First-principles data

* orthorhombic Ca2AgCu4As3 in C222, #21, Se_As (4-fold site), on 1 of 9 sublattice sites: GGA-PBEsol substitution energy -0.1 eV
* cubic Hf2MoPt in Fm-3m, #225, Ag_Pt, on 1 of 8 sublattice sites: PET-OMat-S (machine-learned potential) substitution energy 2.5 eV
* hexagonal GdAgSi in P-62m, #189, Y_Gd, on 1 of 9 sublattice sites: MACE-MPA-0 (machine-learned potential) substitution energy -0.1 eV
* trigonal In3Al3P4As2 in P3m1, #156, Si_P (site 4 of 4), on 1 of 12 sublattice sites: PET-OMat-S (machine-learned potential) substitution energy 1.8 eV
* orthorhombic Sr2Pt4Zn3Ga in C222, #21, Al_Zn (4-fold site), on 1 of 9 sublattice sites: r²SCAN substitution energy -0.7 eV
* Ag3SbTe4 in Pmn21, Si substituting for Sb, 1 in 4: SevenNet-l3i5 (machine-learned potential) substitution energy -0.3 eV
* tetragonal Zr4MoIn3 in P4/mmm, #123, Ta_Zr (13-fold site), on 1 of 16 sublattice sites: WC (remark: doubtful: it includes the strain energy of another functional's geometry) substitution energy 0.4 eV
* rhombohedral Ni2AuSn4 in R-3m, #166, Li_Au, on 1 of 4 sublattice sites: PET-OMat-S (machine-learned potential) substitution energy 0.0 eV
* tetragonal Mg2SnSiN4 in I-42m, #121, Al_Si, on 1 of 5 sublattice sites: r2SCAN+rVV10 substitution energy 1.9 eV
* HgZn2S3 in P21, Li substituting for Hg, 1 in 4: PET-OMAD-S+D3(BJ) (machine-learned potential) substitution energy -1.4 eV
* cooperite (platinum(II) sulfide), In_Pt, on 1 of 16 sublattice sites: SCAN (remark: doubtful: it includes the strain energy of another functional's geometry) substitution energy 0.5 eV
* rhombohedral copper(I) nitrate in R-3c, #167, P_N, on 1 of 8 sublattice sites: N12 substitution energy -5.2 eV
* rhombohedral potassium metathioborate in R-3c, #167, Cs_K, on 1 of 6 sublattice sites: r2SCAN+rVV10 (remark: doubtful: it includes the strain energy of another functional's geometry) substitution energy 0.0 eV
* cubic SrPd4In in F-43m, #216, Co_Pd, on 1 of 16 sublattice sites: HSE substitution energy 0.3 eV
* tetragonal Zr2InAl in I4/mmm, #139, Cd_Al, on 1 of 8 sublattice sites: MACE-MPA-0 (machine-learned potential) substitution energy 0.4 eV
* monoclinic GaAlPSb in Pm, #6, Se_P (site 1 of 2), on 1 of 8 sublattice sites: HSE (remark: doubtful: it includes the strain energy of another functional's geometry) substitution energy 0.7 eV
* monoclinic InVO4 in C2/m, P substituting for O (site 1 of 5), 1 in 32: r²SCAN substitution energy 6.4 eV
* hexagonal TiNb2N3 in P-6m2, #187, C_N (next to 6 Nb), on 1 of 12 sublattice sites: HSE substitution energy 2.1 eV
* tetragonal MnPd4Cu3 in P4/mmm, #123, Ag_Cu (site 2 of 3), on 1 of 12 sublattice sites: GGA-PBEsol (remark: not the ground state) substitution energy 0.4 eV
* L10 AuCu in P4/mmm, Be substituting for Cu, 1 in 16: HSE substitution energy 0.2 eV
* monoclinic Mg3Ag2Ga9 in C2/m, #12, Pb_Ag, on 1 of 4 sublattice sites: r2SCAN+SOC (remark: doubtful: it includes the strain energy of another functional's geometry) substitution energy 1.5 eV
* tetragonal Cu3VS4 in I-42m, #121, Mo_V, on 1 of 4 sublattice sites: GGA-PBEsol substitution energy 1.2 eV
* trigonal HfV2B6 in P-31m, #162, Ga_B, on 1 of 18 sublattice sites: MACE-MPA-0 (machine-learned potential) substitution energy 3.7 eV
* PbCl2-type calcium fluoride, Gd_Ca, on 1 of 8 sublattice sites: r²SCAN (remark: doubtful: it includes the strain energy of another functional's geometry) substitution energy 2.5 eV
* hexagonal Nb2MoVS8 in P-6m2, #187, P_S (site 2 of 4), on 1 of 24 sublattice sites: r2SCAN+D3(BJ)-ATM substitution energy 1.8 eV
* trigonal HfMoCN in P31m, #157, W_Mo (3-fold site), on 1 of 9 sublattice sites: GGA-PBEsol substitution energy 0.1 eV
* orthorhombic Ta2VRu5 in Pbam, #55, Hf_V, on 1 of 4 sublattice sites: PET-MAD-S 1.6 (machine-learned potential) substitution energy -0.4 eV
* monoclinic Ga2Al3P5 in C2, #5, Ge_Al (site 2 of 2), on 1 of 9 sublattice sites: r²SCAN substitution energy 2.5 eV
* tetragonal MnGaGe in P4/nmm, #129, Re_Mn, on 1 of 8 sublattice sites: SCAN+rVV10 (remark: doubtful: it includes the strain energy of another functional's geometry) substitution energy 0.1 eV
* hexagonal Zr3GaN2 in P63/mmc, #194, Zn_Ga, on 1 of 6 sublattice sites: r²SCAN substitution energy 1.0 eV
* tetragonal Mg3Sc2Au2Zn in P-4m2, #115, Hg_Zn, on 1 of 4 sublattice sites: SevenNet-0 (machine-learned potential) substitution energy 0.0 eV
* rhombohedral Ta4W3 in R-3m, #166, vanadium atom occupying a tantalum lattice site (next to 5 Ta and 3 W), on 1 of 16 sublattice sites: GGA-PBEsol substitution energy 0.1 eV